Simulation summary

Tl2GeTe3 (P2_1/c, #14), temperature: 600, bands: hse06, carriers: holes, doping: 19; phonons at Γ and the response to a field (r2SCAN+rVV10); static permittivity, as AMSET was given it 31.2; polar phonon's effective energy 10 meV
Mn3CoB4 (Amm2); r²SCAN; net moment 0.94 μB per atom
Cu-In-Sn compound Cu2In3Sn (Fmm2, #42); r²SCAN; energy of formation 0.01 eV per atom
CuGe3N4 (Aea2, #41); r2SCAN+rVV10; energy of formation -0.07 eV per atom
CdZnInOF5 (Pca21); r2SCAN+rVV10; bulk modulus 110 GPa
corundum (Al2O3), temperature: 300, grain: 20; Boltzmann equation in PET-MAD, on a structure that the potential relaxed and DFT didn't; mean lattice thermal conductivity at 300 K by the Boltzmann equation in a learned potential 31.32 W/(m K); lattice thermal conductivity in its best direction at 300 K by the Boltzmann equation in a learned potential 34.01 W/(m K); lattice thermal conductivity in its worst direction at 300 K by the Boltzmann equation in a learned potential 29.97 W/(m K); ratio of the best direction's lattice thermal conductivity to the worst's at 300 K by the Boltzmann equation in a learned potential 1.13; mean lattice thermal conductivity with one isotope of each element at 300 K by the Boltzmann equation in a learned potential 31.36 W/(m K); mean width of the phonons, as a share of their frequency, at 300 K by the Boltzmann equation in a learned potential 0.84 % [observed: thermal conductivity 35 W/(m K) (trigonal)]
Be4SiAs2Se3 (I-4m2, #119); HSE06; computed band gap 2.19 eV
spinel CdIn2Se4 (Fd-3m), temperature: 600, bands: hse06, carriers: holes, doping: 19; phonons at Γ and the response to a field (r2SCAN+rVV10); static permittivity, as AMSET was given it 14.2; polar phonon's effective energy 26 meV